DFT results

When the InxAl1−xAs (x = 0.4375)/InxAl1−xAs (x = 0.5625) heterojunction, pseudomorphic on InP(001) is calculated with HSE06 + SOC, the conduction band offset of the second layer with respect to the first layer is -0.169 eV, the valence band offset of the first layer with respect to the second layer is -0.066 eV, the calculated band gap Eg of the first layer is 1.528 eV and the calculated band gap Eg of the second layer is 1.293 eV.
When the MgS1−xTex (x = 0.625)/ZnxCd1−xTe (x = 0.9375) heterojunction, pseudomorphic on ZnTe(001) is calculated with HSE06 + SOC, the conduction band offset of the second layer with respect to the first layer is -0.024 eV, the valence band offset of the first layer with respect to the second layer is -0.801 eV, the calculated band gap Eg of the first layer is 2.740 eV and the calculated band gap Eg of the second layer is 1.915 eV.